First-principles data

| Compound | Space group | Case | Functional | Remark | Defect formation energy [eV] |
|---|---|---|---|---|---|
| monoclinic Al$_{10}$Cu$_2$Pt$_3$ | C2/m | point defect Al$_{i}$ (q = 0), 45-atom cell, from the pure elements | DFT (r2SCAN) | doubtful | 0.00 |